First-principles data

We ran r2SCAN+rVV10 on the reaction SiH3Cl(g) → SiH3* + Cl* (dissociative adsorption) at the two atoms of one dimer (bare Si and bare Si) on otherwise Cl-terminated Si(001)-(2×1) (2.36 nm² cell) (remark: this method missed its lab check on barriers) and found that its activation energy from the adsorbed state is 0.21 eV, its relative energy of the TS (separated reactants = 0) is -0.47 eV and its ΔE‡_rev is 1.96 eV.